ScNbSi in P4/nmm
functional: PET-OMAD-S (machine-learned potential)
elastic constant C11: 111.3 GPa
elastic constant C12: 138.6 GPa
elastic constant C13: 71.36 GPa
elastic constant C33: 220.7 GPa
elastic constant C44: 62.67 GPa

GdCr2Si2 in I4/mmm
functional: PET-OMat-S (machine-learned potential)
elastic constant C11: 161.2 GPa
elastic constant C12: 94.82 GPa
elastic constant C13: 101.1 GPa
elastic constant C33: 288.6 GPa
elastic constant C44: -203.4 GPa

CoAuIn in P3m1
functional: MACE-MPA-0 (machine-learned potential)
elastic constant C11: 181.1 GPa
elastic constant C12: 109.1 GPa
elastic constant C13: 83.38 GPa
elastic constant C33: 172.9 GPa
elastic constant C44: 21.89 GPa

BaMgO2 in P4/nmm
functional: MACE-MPA-0 (machine-learned potential)
remark: doubtful: the cell is unstable against strain in DFT
elastic constant C11: 87.99 GPa
elastic constant C12: 152.5 GPa
elastic constant C13: 37.91 GPa
elastic constant C33: 150.5 GPa
elastic constant C44: 35.25 GPa

TaCo4Al3 in I4/mmm
functional: EAM (force field)
elastic constant C11: 150.3 GPa
elastic constant C12: 20.92 GPa
elastic constant C13: 99.72 GPa
elastic constant C33: 151.0 GPa
elastic constant C44: 49.28 GPa

Zn3SnSe4 in I-42m
functional: DFT-r2SCAN
remark: doubtful: the cell is unstable against strain in DFT
elastic constant C11: 69.87 GPa
elastic constant C12: 48.03 GPa
elastic constant C13: 47.51 GPa
elastic constant C33: 62.74 GPa
elastic constant C44: -31.77 GPa

ScHf2Rh4Zn in R-3m
functional: DFT-PBEsol
remark: doubtful: the cell is unstable against strain in DFT
elastic constant C11: 258.5 GPa
elastic constant C12: 173.2 GPa
elastic constant C13: 136.1 GPa
elastic constant C33: 288.5 GPa
elastic constant C44: 12.13 GPa

TaIrZn2 in F-43m
functional: PET-MAD-S 1.6+D3(BJ) (machine-learned potential)
remark: doubtful: the cell is unstable against strain in DFT
elastic constant C11: 187.9 GPa
elastic constant C12: 200.3 GPa
elastic constant C44: 61.58 GPa

LaCu3Ge2 in P63/mmc
functional: MACE-MPA-0 (machine-learned potential)
elastic constant C11: 86.30 GPa
elastic constant C12: 143.0 GPa
elastic constant C13: 57.50 GPa
elastic constant C33: 140.6 GPa
elastic constant C44: 18.35 GPa

Mg2Pt5As2 in P4/mmm
functional: DFT-PBEsol
remark: doubtful: the cell is unstable against strain in DFT
elastic constant C11: 209.8 GPa
elastic constant C12: 86.85 GPa
elastic constant C13: 150.6 GPa
elastic constant C33: 216.9 GPa
elastic constant C44: -18.97 GPa

Sr2LaFeO6 in Fm-3m
functional: DFT-r2SCAN
remark: not the ground state
elastic constant C11: 272.0 GPa
elastic constant C12: 73.47 GPa
largest local spin magnetic moment μ_spin: 2.667 μ_B

ScTaGa in P4/nmm
functional: PET-OMat-S (machine-learned potential)
elastic constant C11: 131.7 GPa
elastic constant C12: 142.6 GPa
elastic constant C13: 39.82 GPa
elastic constant C33: 199.7 GPa
elastic constant C44: 39.18 GPa

SrYO2I in I4mm
functional: DFT-r2SCAN
elastic constant C11: 115.0 GPa
elastic constant C12: 30.39 GPa
elastic constant C13: 17.53 GPa
elastic constant C33: 53.19 GPa
elastic constant C44: -11.59 GPa

Sc2IrAl in P4/mmm
functional: PET-OMat-S (machine-learned potential)
elastic constant C11: 131.4 GPa
elastic constant C12: 132.5 GPa
elastic constant C13: 76.18 GPa
elastic constant C33: 133.5 GPa
elastic constant C44: 84.37 GPa

ZrRh5In4 in P4/mmm
functional: DFT-PBEsol
remark: doubtful: the cell is unstable against strain in DFT
elastic constant C11: 168.9 GPa
elastic constant C12: 225.8 GPa
elastic constant C13: 130.2 GPa
elastic constant C33: 262.0 GPa
elastic constant C44: 77.47 GPa

Y5SnSe4 in I4/m
functional: SevenNet-0 (machine-learned potential)
elastic constant C11: 133.6 GPa
elastic constant C12: 48.92 GPa
elastic constant C13: 29.88 GPa
elastic constant C33: 162.2 GPa
elastic constant C44: -6.09 GPa

cesium auride oxide in P63/mmc
functional: DFT-PBEsol
elastic constant C11: 22.33 GPa
elastic constant C12: 7.11 GPa
elastic constant C13: 3.37 GPa
elastic constant C33: 27.75 GPa
elastic constant C44: -0.30 GPa

Sc3Sn5 in P-62m
functional: PET-OMAD-S (machine-learned potential)
elastic constant C11: 26.44 GPa
elastic constant C12: 103.2 GPa
elastic constant C13: 55.92 GPa
elastic constant C33: 95.65 GPa
elastic constant C44: 25.05 GPa
maximum phonon frequency at Γ (simulation cell): 192.8 cm⁻¹

Ag3Ga2 in R-3
functional: PET-MAD-S 1.6 (machine-learned potential)
elastic constant C11: 93.97 GPa
elastic constant C12: 71.29 GPa
elastic constant C13: 62.79 GPa
elastic constant C33: 79.85 GPa
elastic constant C44: -2.51 GPa

Zr2PdZn2 in P4/mbm
functional: DFT-PBEsol
remark: doubtful: the cell is unstable against strain in DFT
elastic constant C11: -25.36 GPa
elastic constant C12: 327.5 GPa
elastic constant C13: 109.2 GPa
elastic constant C33: 167.5 GPa
elastic constant C44: 82.83 GPa

RbAu3Si in R3m
functional: SevenNet-0 (machine-learned potential)
elastic constant C11: 82.91 GPa
elastic constant C12: 56.83 GPa
elastic constant C13: 40.03 GPa
elastic constant C33: 58.75 GPa
elastic constant C44: -2.30 GPa

barium indate in P4/mmm
functional: SevenNet-0 (machine-learned potential)
elastic constant C11: 136.5 GPa
elastic constant C12: 139.1 GPa
elastic constant C13: 58.66 GPa
elastic constant C33: 123.1 GPa
elastic constant C44: 35.49 GPa

BaCuSi in P4/nmm
functional: PET-OMAD-S (machine-learned potential)
elastic constant C11: 82.50 GPa
elastic constant C12: -14.34 GPa
elastic constant C13: -0.07 GPa
elastic constant C33: -0.13 GPa
elastic constant C44: -0.15 GPa

NiAg2Al4 in I4mm
functional: DFT-PBEsol
remark: doubtful: the cell is unstable against strain in DFT
elastic constant C11: 157.4 GPa
elastic constant C12: 88.10 GPa
elastic constant C13: 91.53 GPa
elastic constant C33: 137.8 GPa
elastic constant C44: -81.69 GPa

Fe7InC2 in Fm-3m
functional: DFT-HSE06
remark: doubtful: the run may have ended in a false, metastable or unconverged electronic or spin state
elastic constant C11: 139.4 GPa
elastic constant C12: 210.8 GPa
elastic constant C44: 58.37 GPa
maximum phonon frequency at Γ (simulation cell): 720.6 cm⁻¹

HfNbIn in I4mm
functional: PET-OMAD-S (machine-learned potential)
remark: doubtful: the cell is unstable against strain in DFT
elastic constant C11: 132.0 GPa
elastic constant C12: 150.5 GPa
elastic constant C13: 94.02 GPa
elastic constant C33: 157.1 GPa
elastic constant C44: 78.28 GPa

LiO in P-6m2
functional: WC
elastic constant C11: 170.8 GPa
elastic constant C12: 62.80 GPa
elastic constant C13: 0.23 GPa
elastic constant C33: 235.5 GPa

In2GaP2As in P-3m1
functional: PET-OMat-S (machine-learned potential)
elastic constant C11: 65.16 GPa
elastic constant C12: 100.4 GPa
elastic constant C13: 51.58 GPa
elastic constant C33: 99.79 GPa
elastic constant C44: 36.70 GPa

barium chromate in I41/amd
functional: DFT-PBEsol
elastic constant C11: 97.01 GPa
elastic constant C12: 13.18 GPa
elastic constant C13: 35.03 GPa
elastic constant C33: 166.7 GPa
elastic constant C44: 16.35 GPa

KInTe2 in I-42d
functional: DFT-PBEsol
remark: doubtful: the cell is unstable against strain in DFT
elastic constant C11: 40.96 GPa
elastic constant C12: 17.58 GPa
elastic constant C13: 12.20 GPa
elastic constant C33: 11.83 GPa
elastic constant C44: 5.73 GPa

ScF3 in Pm-3m
functional: DFT-PBEsol
remark: doubtful: two programs disagree under PBEsol
elastic constant C11: 255.1 GPa
elastic constant C12: 18.71 GPa
elastic constant C44: 18.03 GPa

TiNiCuAl in F-43m
functional: EAM (force field)
elastic constant C11: 91.85 GPa
elastic constant C12: 95.48 GPa
elastic constant C44: 64.12 GPa